Simulation summary

- Bi2Sb2S3Te3 [R3m], +1% biaxial strain in the (001) plane: r2SCAN+D3(BJ) electron effective mass m* 0.53 m0